Si: silicon with 1 B and 2 P added, and 2 Si removed, in charge state +1, structure 191b1f / r²SCAN / energy referenced to the starting point: -1.73 eV